DFT results

When YScInN3 (Pmmm) is calculated with PBE (remark: doubtful), the orientationally averaged effective hole mass (harmonic average) is 0.650 mₑ.
We ran PBEsol on Li2TaNbO6 (R-3) and found that its orientationally averaged effective hole mass (harmonic average) is 1.802 mₑ.